compound & case & theory & remark & result \\
\hline
amorphous HfO$_{2}$ surface bearing 6.7 OH groups per nm² & reaction [C6H6N]* + Hf(OiPr)4 → OiPr* + [C6H6N]Hf(OiPr)3 (Hf(OiPr)4 = tetraisopropoxohafnium) at a full inhibitor layer of aniline (bound by aniline + OH* → C6H6N* + H2O; 4.2 per nm²), less one molecule per cell,, supercell area of 1.19 nm² & r2SCAN+rVV10 & not checked against measurements; from a constrained structure, not a true saddle; one patch of a glass that a learned potential made & saddle-point energy relative to the isolated reactants -0.49 eV \\
hydrogen-passivated Si$_{0.5}$Ge$_{0.5}$(100)-(2×1) surface with a single H on every dimer atom & reaction Si-H* + MoF6 → Si-MoF5* + HF, supercell area of 1.22 nm² & HSE06-D3(BJ)//r2SCAN+rVV10 & r2SCAN+rVV10 missed its lab check on barriers; a higher saddle may lie on the way; a structure isn't fully relaxed; one random arrangement of the alloy & saddle-point energy relative to the isolated reactants 0.12 eV \\
bare TiN(100) surface & reaction [C4H10Si]H* + MoCl5 → [C4H10Si]MoCl4* + HCl at a full inhibitor layer of butylsilane (bound by SiH3(nBu) → SiC4H11* + ½ H2; 5.6 per nm²), less one molecule per cell,, supercell area of 1.78 nm² & rev-vdW-DF2//r2SCAN+rVV10 & not checked against measurements; a lower path may exist; from a constrained structure, not a true saddle; other bonds change too; the true top may be higher & saddle-point energy relative to the isolated reactants 2.23 eV \\
bare W(110) & reaction MoCl5 → MoCl4* + Cl* at a full inhibitor layer of aniline (bound by aniline → C6H6N* + ½ H2; 2.7 per nm²), 1.48 nm² cell & r2SCAN+rVV10 & not checked against measurements; from a constrained structure, not a true saddle; the inhibitors move aside, over an unknown barrier & saddle-point energy relative to the isolated reactants -3.55 eV; E$_{a}$ from the adsorbed state 0.08 eV; ΔE$_{TS}$, inhibited minus uninhibited surface, each at its best site 3.20 eV \\
amorphous SiO$_{2}$ surface bearing 4.1 OH groups per nm² & reaction O-[C10H23Si]* + MoCl5 → O-MoCl4* + [C10H23Si]Cl at a full inhibitor layer of (dimethylamino)dimethyl(octyl)silane (bound by SiMe2(nOct)(NMe2) + H* → SiC10H23* + C2H7N; 2.8 per nm²), supercell area of 1.45 nm² & rev-vdW-DF2//r2SCAN+rVV10 & not checked against measurements; one patch of a glass that a learned potential made; the slab has a lower form & saddle-point energy relative to the isolated reactants 1.76 eV; E$_{a}$ from the adsorbed state 2.56 eV; reaction energy from the separated reactants to the adsorbed products 0.80 eV; net reaction energy with reactants and products at infinite separation 0.61 eV \\
amorphous Al$_{2}$O$_{3}$ surface bearing 7.2 OH groups per nm² & reaction [C8H19O3P]* + Mo(CO)6 → [C8H19O3P]Mo(CO)5* + CO at a full inhibitor layer of octylphosphonic acid (bound by OctPO3H2 → OctPO3H2*; 4.5 per nm²), supercell area of 1.11 nm² & optB88-vdW//r2SCAN+rVV10 & not checked against measurements; from a constrained structure, not a true saddle; one patch of a glass that a learned potential made; the reference layer relaxed to a lower form; the slab has a lower form & saddle-point energy relative to the isolated reactants 4.58 eV; E$_{a}$ from the adsorbed state 5.26 eV \\
bare Cu(111) slab & reaction C4H11O3Si* + H2 → Si(nBu)(OH)3 + H* at a full inhibitor layer of butyltrihydroxysilane (bound by Si(nBu)(OH)3 → SiC4H11O3* + ½ H2; 5.4 per nm²), supercell area of 1.48 nm² & rev-vdW-DF2//r2SCAN+rVV10 & r2SCAN+rVV10 missed its lab check on layers' densities and losses; the reference surface relaxed to a lower form; the saddle may be that of another motion; the top comes before the co-reactant splits & saddle-point energy relative to the isolated reactants 1.24 eV; largest barrier from a minimum on the path itself 1.09 eV \\
bare Ru(0001) slab & reaction HfCp(NMe2)3 → C11H22HfN3* + H* (by C-H scission; HfCp(NMe2)3 = (cyclopentadienyl)tris(dimethylamido)hafnium) at a full inhibitor layer of butyl(dimethylamino)dimethylsilane (bound by SiMe2(nBu)(NMe2) → SiC8H20N* + ½ H2; 1.9 per nm²), less one molecule per cell,, supercell area of 1.57 nm² & rev-vdW-DF2//r2SCAN+rVV10 & not checked against measurements; an unconfirmed saddle; the inhibitors move aside, over an unknown barrier & saddle-point energy relative to the isolated reactants -1.03 eV; E$_{a}$ from the adsorbed state 0.58 eV; ΔE$_{TS}$, inhibited minus uninhibited surface, each at its best site 1.30 eV \\
amorphous Si3N4 with 4.3 NH2 and 4.3 NH per nm² & reaction N-H* + Ru(EtCp)2 → N-Ru(EtCp)* + EtCpH (Ru(EtCp)2 = bis(ethylcyclopentadienyl)ruthenium) at a full inhibitor layer of 1,2-ethanedithiol (bound by ethanedithiol + NH2* → C2H5S2* + NH3; 3.4 per nm²), less one molecule per cell,, 1.16 nm² cell & ωB97M-V//r2SCAN+rVV10 & not checked against measurements; a lower path may exist; an unconfirmed saddle; its edge-sharing tetrahedra may be unusually reactive; one patch of a glass that a learned potential made; the reference layer relaxed to a lower form; the slab has a lower form & saddle-point energy relative to the isolated reactants 2.28 eV; E$_{a}$ from the adsorbed state 3.25 eV; ΔE$_{TS}$, inhibited minus uninhibited surface, each at its best site 0.30 eV \\
bare Mo(110) slab & reaction C2F3O* + H2 → C2HF3O + H* at a full inhibitor layer of CF3COOH (bound by CF3COOH → C2OF3* + O* + ½ H2; 3.9 per nm²), supercell area of 1.54 nm² & optB88-vdW//r2SCAN+rVV10 & r2SCAN+rVV10 missed its lab check on layers' densities and losses; a lower path may exist & saddle-point energy relative to the isolated reactants 0.32 eV; largest barrier from a minimum on the path itself 0.10 eV \\
hydroxyl-covered hexagonal La$_{2}$O$_{3}$(0001) (OH coverage 10.0 nm⁻²) & reaction Ru(tmm)(CO)3 → Ru(tmm)(CO)2* + CO (Ru(tmm)(CO)3 = tricarbonyl(trimethylenemethane)ruthenium) at a full inhibitor layer of aniline (bound by aniline + OH* → C6H6N* + H2O; 3.3 per nm²), supercell area of 1.20 nm² & optB88-vdW//r2SCAN+rVV10 & not checked against measurements; from a constrained structure, not a true saddle; the slab has a lower form; the surface has many forms, and lower ones may exist & saddle-point energy relative to the isolated reactants 2.85 eV; E$_{a}$ from the adsorbed state 3.77 eV; ΔE$_{TS}$, inhibited minus uninhibited surface, each at its best site 2.19 eV \\